## Fe<sub>8</sub>SbAs<sub>2</sub>P (No. 44)
r²SCAN results
remark: doubtful
bulk modulus: 111 GPa

## MgLu2Zn (Fm-3m)
MACE-MPA-0 (machine-learned potential) results
bulk modulus: 49 GPa

## Pb2SBr2 (R-3m)
LDA results
bulk modulus: 32 GPa

## GaAl<sub>4</sub>P<sub>5</sub> (No. 82)
GFN1-xTB (tight binding) results
bulk modulus: 65 GPa

## MnCoRhSn (No. 47)
MACE-MPA-0 (machine-learned potential) results
bulk modulus: 174 GPa

## LiBiS (No. 11)
vdW-DF3-opt2 results
bulk modulus: 25 GPa

## IrRh (R-3m)
r²SCAN results
bulk modulus: 332 GPa

## CsRbLa2O4 (P-6m2)
PBEsol results
bulk modulus: 71 GPa